Computed values

| Compound | Space group | Functional | Spin part of the magnetisation [T] | lab value |
|---|---|---|---|---|
| CrAlGe | #22 | r2SCAN + SOC | 0.14 | CrAlGe (TiSi2 type, orthorhombic, Fddd): saturation moment per atom = 0.138 μB (5 K, Arrott plot) |
| Fe2NbS3 | #11 | r2SCAN + SOC | 0.53 | - |
| ScFeP | #62 | r2SCAN + SOC | 0.54 | - |
| V2MoMn | Fm-3m | r2SCAN + SOC | 0.10 | - |
| Fe6Ni5Cu | #65 | r2SCAN + SOC | 1.79 | - |
| ZnV4S8 | #216 | r2SCAN + SOC | 0.30 | - |
| Ni | Fm-3m | r2SCAN + SOC | 0.79 | saturation magnetisation = 0.61 T (cubic, 298 K) |
| Co4MnSe8 | #216 | r2SCAN + SOC | 0.14 | - |
| FeRuRhSn | #216 | r2SCAN + SOC | 0.91 | - |
| cubic Laves phase CaNi2 | - | r2SCAN + SOC | 0.10 | - |
| Fe22ZnC6 | Fm-3m | r2SCAN + SOC | 2.13 | - |
| InCr2Se4 | #227 | r2SCAN + SOC | 0.49 | - |
| CdMnCr4S8 | #216 | r2SCAN + SOC | 0.31 | - |
| VNiRuAl | F-43m | r2SCAN + SOC | 0.46 | - |
| HfCo4Sn | #216 | r2SCAN + SOC | 0.85 | - |
| MnFe3Al2 | #65 | r2SCAN + SOC | 1.58 | - |
| TlGd(SeO4)2 | #164 | r2SCAN + SOC | 0.36 | - |
| MnNi12Ga3 | #123 | r2SCAN + SOC | 0.55 | - |
| Rb3VOF5 | #107 | r2SCAN + SOC | 0.06 | - |
| W3Fe3N | Fd-3m | r2SCAN + SOC | 1.08 | saturation moment per atom = 0.326 μB (eta-6 carbide type, polycrystal, 5 K, SQUID magnetometry) |
| GdBrF2 | R-3m | r2SCAN + SOC | 1.13 | - |
| TaFeAl | #38 | r2SCAN + SOC | 0.26 | - |
| CaEu(OH)2Br2 | #156 | r2SCAN + SOC | 0.55 | - |
| ZrVFe | Amm2 | r2SCAN + SOC | 0.18 | - |